Within PBE+D3(BJ), In8AlGaP6As4 (P1, no. 1) is found to have an energy of mixing from In4GaP3As2 and In4AlP3As2 in the Cm structure of 0.212 meV/atom.